Computed values

triclinic NaSiAsO₅ [P1]
functional: r2SCAN
density: 4.18 g/cm^3
formation energy with respect to competing phases: 66 meV/atom
atomisation energy per atom: 4.94 eV per atom

cubic Sr₂MnReO₆ [Fm3̄m]
functional: r2SCAN+U
density: 6.62 g/cm^3
density of states at the Fermi level: 0.29 per eV per atom

LuInSe2 [R-3m]
functional: rev-vdW-DF2
density: 6.83 g/cm^3
formation energy with respect to competing phases: -8 meV/atom

trigonal K₃La₃Te₂S₄ [P3̄m1]
functional: r2SCAN+rVV10
density: 4.02 g/cm^3
formation energy with respect to competing phases: 28 meV/atom
atomisation energy per atom: 4.75 eV per atom

triclinic GaAl₃Te₆ [P1]
functional: r2SCAN
density: 4.69 g/cm^3
formation energy with respect to competing phases: 10 meV/atom
atomisation energy per atom: 3.24 eV per atom

α-NaMnO2 [C2/m]
functional: r2SCAN+U
density: 4.23 g/cm^3
experiment: NaMnO2 (β, Pmmn): density = 4.2 g/cm³

rhombohedral Ni₃S₂ [R3̄c]
functional: r2SCAN
density: 6.16 g/cm^3
density of states at the Fermi level: 0.519 per eV per atom
experiment: Ni3S2 (heazlewoodite, R32): density = 5.82 g/cm³ (measured specific gravity, natural mineral)

orthorhombic Cs₂AsF₅ [Cmcm]
functional: r2SCAN
density: 4.44 g/cm^3
formation energy with respect to competing phases: -41 meV/atom
atomisation energy per atom: 3.77 eV per atom